First-principles data

Compound & Symmetry & Functional & Result \\
\hline
BiCuOTe & P4/nmm & r²SCAN & avg. on-site spring constant k of Bi 102 N/m; avg. on-site spring constant k of Cu 42 N/m; avg. on-site spring constant k of O 97 N/m; avg. on-site spring constant k of Te 93 N/m \\
BaZrSi$_2$O$_7$ & P2$_1$/c, #14 & r²SCAN & avg. on-site spring constant k of Ba 103 N/m; avg. on-site spring constant k of Zr 371 N/m; avg. on-site spring constant k of Si 734 N/m; avg. on-site spring constant k of O 299 N/m \\
CsAsOF$_4$ & P2$_1$/c, #14 & r²SCAN & avg. on-site spring constant k of Cs 32 N/m; avg. on-site spring constant k of As 737 N/m; avg. on-site spring constant k of O 306 N/m; avg. on-site spring constant k of F 164 N/m \\
Ba$_2$SnSe$_3$F$_2$ & Pnma, #62 & r2SCAN+rVV10 & avg. on-site spring constant k of Ba 89 N/m; avg. on-site spring constant k of Sn 201 N/m; avg. on-site spring constant k of Se 101 N/m; avg. on-site spring constant k of F 53 N/m \\
Ca$_4$SbPO & I4mm, #107 & r²SCAN & avg. on-site spring constant k of Ca 90 N/m; avg. on-site spring constant k of Sb 84 N/m; avg. on-site spring constant k of P 75 N/m; avg. on-site spring constant k of O 132 N/m \\
CuMn$_2$(PO$_4$)$_3$ & P$\bar{1}$, #2 & r2SCAN+U & avg. on-site spring constant k of Cu 147 N/m; avg. on-site spring constant k of Mn 414 N/m; avg. on-site spring constant k of P 948 N/m; avg. on-site spring constant k of O 352 N/m \\
Mg7NiO8 & P4/mmm & r2SCAN+U & avg. on-site spring constant k of Mg 191 N/m; avg. on-site spring constant k of Ni 209 N/m; avg. on-site spring constant k of O 199 N/m \\
TlCrF4 & C2/c & r2SCAN+U & avg. on-site spring constant k of Tl 34 N/m; avg. on-site spring constant k of Cr 438 N/m; avg. on-site spring constant k of F 127 N/m \\